DFT results

formula; symmetry; case; method; remark; result
reaction Si3H8* → SiH3SiHSiH3* + H* on Si-terminated C54-TiSi2(111) precovered with 3.9 (Cp) per nm²; -; lateral cell area: 1.82 nm²; optB88-vdW//rev-vdW-DF2; "the same calculation in rev-vdW-DF2 missed its lab check on clean surfaces' barriers; the layer has a lower arrangement that the search missed; the surface itself rearranges; the layer rearranges into a higher form than its reference, and a lower one may exist; the barrier may be too low, as DFT didn't follow the whole path; the clean surface was searched harder than the layer; it binds differently on the clean surface; the clean surface's cell may differ in width; the clean surface's value is doubtful"; change in transition-state energy from the clean surface, with both energies relative to the gas 2.19 eV
the reaction AlH(CH3)2* → Al(CH3)2* + H* on Al-terminated RuAl(100) precovered with 6.5 CH3 per nm²; -; 1.07 nm² cell; RPBE//rev-vdW-DF2; "this method puts whole depositions too far uphill; the layer rearranges into a higher form than its reference, and a lower one may exist; an adsorbed state may be short-lived"; reaction energy with each species adsorbed separately 0.56 eV
(101)-oriented alpha-cristobalite SiO2 with a silanol number of 4.9 OH/nm2 (all single silanols); -; "reaction O-Ta(NMe2)4* + H2S → O-Ta(NMe2)3(SH)* + HNMe2 (co-reactant's ligand exchange; following O-H* + Ta(NMe2)5 → O-Ta(NMe2)4* + HNMe2; the grafted Ta is bonded to one O of the surface), lateral cell size 1.63 nm²"; transition-state theory on HSE06-D3(BJ)//r²SCAN+rVV10; "r2SCAN+rVV10 missed its lab check on barriers; a lower path may exist"; "lg(r/s⁻¹) per vacant site for reaction from the gas phase at 300 °C and 1 Torr 4.5; lg(r/s⁻¹) per vacant site for reaction from the gas phase at 400 °C and 1 Torr 4.2; log10(k/s⁻¹) from the adsorbed state at 100 °C 10.0; log10(k/s⁻¹) from the adsorbed state at 200 °C 10.3; log10(k/s⁻¹) from the adsorbed state at 300 °C 10.5; log10(k/s⁻¹) from the adsorbed state at 400 °C 10.6"
amorphous gallium-zinc oxide (1:1 Ga:Zn); -; "O atom (bonded to 2 Ga and 1 Zn; 2.79 Å from the defect) (the lower in coupling of 2 such) at an O vacancy with one H 3.9 Å away (charge -1; as H on metal; the missing O was bonded to 3 Ga; the metals nearest to the vacant site are Ga at 1.3 Å, Ga at 1.5 Å, Zn at 1.8 Å, Zn at 3.2 Å and Zn at 3.3 Å)"; HSE06 on r²SCAN geometries; "such values missed their lab check; a learned potential made the glass; metals trap two of the electrons"; ¹⁷O NMR quadrupolar coupling parameter C_Q 5.03 MHz
hexagonal AlTi2N; P63/mmc; diffusion of interstitial oxygen, direction of maximum diffusivity, which lies in the (001) plane; RPBE + harmonic transition-state theory on rescaled r²SCAN geometries and vibrations; "not checked against measurements; one saddle of the network is mostly a move of host atoms, with an assumed prefactor"; "log₁₀[D(100 °C)/(m² s⁻¹)] -26.0; log₁₀[D(400 °C)/(m² s⁻¹)] -17.0; log₁₀[D(800 °C)/(m² s⁻¹)] -12.8; apparent activation energy of the diffusion coefficient at 400 °C 1.50 eV; base-10 logarithm of the Arrhenius prefactor for diffusion in m²/s at 400 °C -5.8"
gas-phase conversion of Sn(CH3)4 to Sn(CH3)3(PH2) via protonolysis by PH3 with release of CH4; -; -; r²SCAN-D4//ωB97X-D3(BJ); the same calculation in ωB97M-V missed its lab check on activation energies; H(TS) − H(separated reactants) at 298 K on the singlet (S = 0) surface 203.2 kJ/mol
bilayer of H-MoSeTe (Te-Mo-Se from the bottom) on H-MoSeTe (Se-Mo-Te from the bottom) in AbA BaB stacking; -; bottom-up stacking notation, uppercase anions; DFT (LDA); not checked against measurements; "interlayer separation measured between the facing planes of atoms 3.339 Å; interlayer shear frequency ω_S in the rigid-layer model 22.5 1/cm; layer-breathing mode (LBM) frequency for rigid layers 29.2 1/cm"
near-interface trivalent germanium (two Ge back bonds, one O back bond), HfO2 on Ge(001); -; 0.4 Å into the Ge from interface 2, the lower (001) face of Ge against HfO2, total charge 0, reaction: Ge-H → bare Ge + H on a nearby anion; RPBE; "one path at one site in one model; not checked against measurements"; "ΔE‡ (forward) 0.05 eV; activation energy of the reverse reaction 1.02 eV; energy change of the reaction (products minus reactants) -0.96 eV"
gas-phase dissociative electron attachment e⁻ + CoCp(chd) → Co(chd)⁻ + Cp; -; chd: 1,3-cyclohexadiene; PBE0-D3(BJ)//ωB97X-D3(BJ); "not checked against measurements; the double hybrid and the other functionals disagree; a ground state's spin is unsure"; thermodynamic energy threshold E_thr at 0 K 3.49 eV
MoCo2B4; Immm; -; DFT-HSE06; "not checked against measurements; this method has a lower state, which isn't used"; "product of bulk resistivity and electron mean free path for current along a, with constant mean free path 14.0 ×10⁻¹⁶ Ω m²; product of bulk resistivity and electron mean free path for current along b, with constant mean free path 10.9 ×10⁻¹⁶ Ω m²; resistivity–mean free path product for transport along c, constant-λ approximation 24.3 ×10⁻¹⁶ Ω m²; orientation-averaged ρ₀λ figure of merit in the constant-mean-free-path approximation 14.7 ×10⁻¹⁶ Ω m²"
bare rutile SnO2(110); -; "etch step *SnBr + HBr(g) → *SnBr-Br + H (on 1 O) (HBr splitting its H-Br bond; once the site has reacted with 1 HBr), 1.29 nm² cell"; RPBE//r²SCAN+rVV10; "not checked against measurements; a higher saddle may lie on the way; sensitive to the slab's thickness; the saddle covers only a later part of the step"; "forward barrier from the adsorbed state 0.31 eV; transition-state energy minus the sum of the isolated reactant energies 0.58 eV; effective activation energy E_a,eff (greatest rise from any state to any later state) 0.58 eV"
single Zr-for-Mo substitution 0.1 Å deep in the Mo/Si-terminated (110) slab of tetragonal MoSi2; -; -; rev-vdW-DF2; this method missed its lab check on pure metals; "Zr_Mo defect formation energy with chemical potentials from solid Zr and solid Mo -0.65 eV; energy of segregation from the corresponding site 4.6 Å deep to this site (negative if favorable) -1.55 eV"